Computed values

SiGe (Cm), (010) surface, 5.9 Å film, hydrogen-capped / r2SCAN / slab thickness between the outermost non-H nuclei: 3.912 Å / shortest distance between non-H atoms: 2.340 Å
SnGeSi (Imma, #74), (010) surface plane, H-terminated 8.4 Å slab / r2SCAN / slab thickness between the outermost non-H nuclei: 6.266 Å / shortest distance between non-H atoms: 2.435 Å
SnSi2Ge3 (C2/m, #12), (100) surface plane, H-terminated 17.2 Å slab / r2SCAN / slab thickness between the outermost non-H nuclei: 15.69 Å / shortest distance between non-H atoms: 2.344 Å
SnSiGe2 (Pmc21), (010) surface, 14.2 Å film, hydrogen-capped / r2SCAN / slab thickness between the outermost non-H nuclei: 11.74 Å / shortest distance between non-H atoms: 2.393 Å
Si2GeSn (P2/m, #10), (100) surface plane, H-terminated 20.0 Å slab / r2SCAN / slab thickness between the outermost non-H nuclei: 17.75 Å / shortest distance between non-H atoms: 2.367 Å
hexagonal diamond elemental silicon, (10-11) surface plane, H-terminated 10.3 Å slab / HSE06 / slab thickness between the outermost non-H nuclei: 9.393 Å / shortest distance between non-H atoms: 2.317 Å
Sn2GeSi (Pm), (010) surface, 6.4 Å film, hydrogen-capped / r2SCAN / slab thickness between the outermost non-H nuclei: 4.423 Å / shortest distance between non-H atoms: 2.391 Å
SnGe2 (I-4m2, #119), (100) surface plane, H-terminated 8.4 Å slab / r2SCAN / slab thickness between the outermost non-H nuclei: 6.371 Å / shortest distance between non-H atoms: 2.443 Å
Ge2Si (P2/m, #10), (001) surface plane, H-terminated 9.7 Å slab / HSE06 / slab thickness between the outermost non-H nuclei: 7.158 Å / shortest distance between non-H atoms: 2.359 Å
4H-germanium, (10-11) surface plane, H-terminated 7.6 Å slab / PBEsol / slab thickness between the outermost non-H nuclei: 7.243 Å / shortest distance between non-H atoms: 2.435 Å
SnGe3 (C2, #5), (100) surface plane, H-terminated 10.4 Å slab / r2SCAN / slab thickness between the outermost non-H nuclei: 8.447 Å / shortest distance between non-H atoms: 2.438 Å